Crystal; Symmetry; Case; Functional; Remark; Result
WSe2; -; Sb substituting for W in a sheet, 1 in 12; PBEsol; -; "calculated maximum gap around the Fermi energy 0.445 eV; calculated HOMO-LUMO gap 0.000 eV"
C15 TiCo₂; Fd-3m; Mo_{Co}, 1 of 16 replaced; LDA; -; DOS near E_F (about ±0.4 eV) 1.394 states/eV per atom
AgNCO; R-3; As_{N}, 1 of 12 replaced; TPSS; doubtful: it includes the strain energy of another functional's geometry; energy of substitution 1.79 eV
NbFeNiGa (100) surface; I-4m2; t_film = 3.8 Å; HSE06; -; calculated bandgap 0.00 eV
Sr2CaO3; P-3m1; (10-10) surface, 12.3 Å film; HLE16; -; calculated minimum direct energy gap 2.011 eV
Pt₆AgSn; P4/mmm; Mg_{Ag}, 1 of 4 replaced; PBEsol; -; energy of substitution -2.57 eV
Hf₃Ta₄C₇; R-3m; B_{C} (site 4 of 4), with 14.3% boron; r2SCAN; -; "a-axis length 3.220 Å; lattice parameter c 55.18 Å; mean dopant-site bond length (CN = 6) 2.278 Å; per-atom volume change ΔV/V_0 1.201 %"
Ca₃Ni₂Ga₄ (010) surface; C2/m; t_film = 4.3 Å; HSE06; doubtful: it includes the strain energy of another functional's geometry; surface energy γ 0.90 J m-2
Ir2Ni; Immm; (010) surface, 12.9 Å film; r2SCAN; -; "average distance from each atom to its closest neighbor 2.563 Å; height difference between the highest and lowest nuclei in the film 10.90 Å; shortest nearest-neighbor distance 2.487 Å"
Sn2HgS3; I4/mmm; (110) surface, 11.5 Å film; HSE06; -; calculated bandgap 0.99 eV
AsP₅; -; 2D form; sX-LDA; doubtful; CBM depth below vacuum 4.19 eV
In₃GaNAs₃ (010) surface; Cm; t_film = 8.1 Å; PBEsol; -; surface energy γ 0.45 J m-2
In₄Sn (100) surface; P4/nbm; t_film = 12.9 Å; PBEsol; -; surface energy γ 0.58 J m-2
Sn₄GeS₄Se₆; Cm; -; PET-MAD-S 1.6+D3(BJ) (machine-learned potential); without LO-TO splitting; highest Γ-point phonon frequency 323 cm⁻¹
SnGe₂Se₂Te (110) surface; Cmc2₁; t_film = 11.4 Å; SCAN; -; CBM depth below vacuum 3.68 eV
HfSn3S8; Pm; neutral Sn vacancy (site 1 of 3), 24-atom cell, from the pure elements; HSE06+D3(BJ); doubtful: it includes the strain energy of another functional's geometry; formation enthalpy 4.79 eV
orthorhombic CuGeO3; Pmma; Li substituting for Ge, 1 in 6; r2SCAN+rVV10; not the ground state; "a-axis length 8.095 Å; unit-cell parameter b 2.914 Å; lattice parameter c 4.722 Å; mean dopant-site bond length (CN = 4) 1.908 Å; per-atom volume change ΔV/V_0 -4.386 %"
Pd2B; Pnnm; Mo substituting for Pd, 1 in 16; HSE06; -; energy of substitution 2.08 eV
CoRuNi₂Si₂; Pmn2₁; -; optB86b-vdW; -; "DOS near E_F (about ±0.4 eV) 0.835 states/eV per atom; spin polarization around the Fermi energy -22.36 %; highest spin moment of any atom 0.719 μ_B"
ZrGa₂; Cmmm; Hf_{Zr}, with 25% hafnium; PBEsol; doubtful: the k-mesh, or the interpolation on it, may be too coarse; DOS near E_F (about ±0.4 eV) 0.343 states/eV per atom
CaPt₃Al₂; P6/mmm; -; r2SCAN; -; bulk elastic modulus 147 GPa
MgAu₂ZnAl; P3m1; Al_{Mg}⁰, 30-atom simulation cell, with respect to the elemental phases; WC; doubtful: it includes the strain energy of another functional's geometry; formation enthalpy 0.38 eV
ordered Al₀.₅Ga₀.₅N; P3m1; V_{Ga}⁰ (site 2 of 2), 32-site supercell; r2SCAN; -; "mean outward relaxation of the nearest neighbours around the defect 0.171 Å; greatest distance moved by any host atom 0.195 Å"
Ni3Sn; P63/mmc; Cd substituting for Ni, 1 in 18; LDA; doubtful: it includes the strain energy of another functional's geometry; energy of substitution 1.19 eV
ZrTiN; C2/m; (001) surface, 19.7 Å film; r2SCAN+SOC; -; DOS near E_F (about ±0.2 eV) 0.794 states/eV per atom
Z-phase TaCrN; -; -; HISS; -; DOS near E_F (about ±0.4 eV) 0.256 states/eV per atom
Ti3TaGe2Si6; C222; neutral Ta-on-Ti antisite (next to 4 Ge and 6 Si), 48-atom cell; BEEF-vdW; -; DOS near E_F (about ±0.4 eV) 0.292 states/eV per atom
ZrTiPd; P4/nmm; -; LDA; -; DOS near E_F (about ±0.2 eV) 0.881 states/eV per atom
ZrCoGe (001) surface; Pnma; t_film = 7.1 Å; PBEsol; -; surface energy γ 2.61 J m-2
CaLa₃Se₄; Cmmm; -; HSE06; -; DOS near E_F (about ±0.4 eV) 0.407 states/eV per atom
GaAl₃N₃P; Pm; -; r2SCAN; -; average volume per atom 12.7 Å³/atom
Pb₄Sn₂S₃Se₃; P1; Tl_{Pb} (site 4 of 4), 1 of 8 replaced; HSE06; doubtful: it includes the strain energy of another functional's geometry; energy of substitution 0.50 eV